formation of SiBrCl* and an adsorbed bromine atom from SiBr2Cl* on silicon-terminated C49-type TiSi2(021) (Miller indices for a < c < b) | r2SCAN+rVV10//rev-vdW-DF2 (remark: not checked against measurements) | surface reaction energy ΔE, each adsorbate in its own cell -0.81 eV
unpassivated, adsorbate-free p(2x2) Si(100) with asymmetric surface dimers, reaction SiHCl3 → SiHCl2* + Cl*, supercell area of 1.18 nm² | HSE06-D3(BJ)//r2SCAN+rVV10 (remark: not checked against measurements) | energy change of reaction from isolated reactants to adsorbed products -2.66 eV